Computed values

Cs₂As₃ (space group Fmmm, No. 69) | DFT-r2SCAN | energy to give off solid As: 0.57 eV per As atom | mass that the first step gives off as As: 15.3 %
LiAs (space group P2₁/c, No. 14) | DFT-r2SCAN | energy to give off solid As: 0.07 eV per As atom | mass that the first step gives off as As: 61.0 %